1. La$_{2}$MoO$_{6}$ [P-31m]: vdW-DF-C09 ΔH$_{f}$ -2.8 eV/atom
2. TaRuO$_{4}$ [P2$_{1}$/c]: MACE-MPA-0 (machine-learned potential) ΔH$_{f}$ -2.0 eV/atom
3. NaTl-type LiZn [Fd-3m]: DFT (PBEsol) ΔH$_{f}$ -0.2 eV/atom
4. InBi [R-3m]: vdW-DF2 ΔH$_{f}$ 0.1 eV/atom
5. MnZn$_{4}$Se$_{5}$ [R3m]: LAK (remark: doubtful: it includes the strain energy of another functional's geometry) ΔH$_{f}$ -0.9 eV/atom
6. TiTaC$_{2}$ [P-6m2]: SevenNet-l3i5 (machine-learned potential) ΔH$_{f}$ -0.6 eV/atom
7. NaSbO3 [P4/mbm]: DFT (r2SCAN) (remark: doubtful: it includes the strain energy of another functional's geometry) ΔH$_{f}$ -1.8 eV/atom
8. KNbCl6 [F-43m]: MS2 (remark: doubtful: it includes the strain energy of another functional's geometry) ΔH$_{f}$ -1.6 eV/atom
9. SnWS$_{2}$Se$_{2}$ [P3m1]: PBE+D3(BJ) ΔH$_{f}$ -0.4 eV/atom
10. Pt$_{2}$InSb [Pmn2$_{1}$]: DFT (r2SCAN) (remark: doubtful: it includes the strain energy of another functional's geometry) ΔH$_{f}$ -0.5 eV/atom
11. cubic spinel CdCr$_{2}$O$_{4}$: DFT (r2SCAN) (remark: doubtful: it includes the strain energy of another functional's geometry) ΔH$_{f}$ -2.1 eV/atom
12. HfWO$_{5}$ [I4mm]: DFT (PBE) ΔH$_{f}$ -2.6 eV/atom
13. ordered Ga$_{0.8}$Al$_{0.2}$P [I-4m2]: DFT-LDA ΔH$_{f}$ -0.5 eV/atom
14. Na$_{6}$PBi [P-6m2]: DFT (PBE) ΔH$_{f}$ -0.3 eV/atom
15. orthorhombic MgSiN$_{2}$ [Pna2$_{1}$]: MACE-MPA-0+D3(BJ) (machine-learned potential) ΔH$_{f}$ -1.4 eV/atom
16. Si2CGe [R3m]: PET-MAD-S 1.6 (machine-learned potential) ΔH$_{f}$ 0.3 eV/atom
17. SrNbO$_{2}$Te [P4/mmm]: rSCAN (remark: doubtful: it includes the strain energy of another functional's geometry) ΔH$_{f}$ -1.9 eV/atom
18. ordered GeS$_{0.25}$Te$_{0.75}$ [Pm]: optB88-vdW (remark: doubtful: it includes the strain energy of another functional's geometry) ΔH$_{f}$ -0.2 eV/atom
19. CuSn$_{3}$O$_{4}$ [P4/mmm]: DFT (PBE) ΔH$_{f}$ -0.8 eV/atom
20. SnP$_{2}$ [P2$_{1}$/m]: MACE-MPA-0 (machine-learned potential) (remark: doubtful: it includes the strain energy of another functional's geometry) ΔH$_{f}$ 0.1 eV/atom
21. RhIn3 [P42/mnm]: DFT-LDA ΔH$_{f}$ -0.3 eV/atom
22. ordered Ge$_{0.5}$Si$_{0.5}$C [R3m]: DFT (PBE) ΔH$_{f}$ 0.1 eV/atom
23. SiC [Cm]: DFT (PBEsol) (remark: doubtful: it includes the strain energy of another functional's geometry) ΔH$_{f}$ 0.4 eV/atom; vs experiment: SiC (phase not stated): formation enthalpy = -65.3 kJ/mol (298 K, marked uncertain)
24. YPt$_{2}$Si$_{2}$ [I4/mmm]: MACE-MPA-0 (machine-learned potential) ΔH$_{f}$ -1.0 eV/atom